First-principles data

Formula & Space group & System & Method & Remark & Quadrupole coupling eQVzz/h of ²⁷Al [MHz] & Net spin on the atom (in its Voronoi cell) [electrons] \\
\hline
sapphire (Al$_{2}$O$_{3}$) & - & magnesium-magnesium pair (MgAl–MgAl), charge +1, spin 3/2, about C1 symmetry, nucleus: Al with 6 O at 1.83 to 2.01 Å, 1.83 Å from the atom with the most spin, mean of 2 alike & r2SCAN on HSE06 geometries & the ground state is unsure & 3.58 & -0.008 \\
wurtzite AlN & P63mc & Os on Al's site, charge 0, spin 1/2, about Cs symmetry, nucleus: Al with 4 N at 1.85 to 1.89 Å, 3.26 Å from the atom with the most spin, mean of 2 alike & r2SCAN on HSE06 geometries & - & -2.38 & 0.019 \\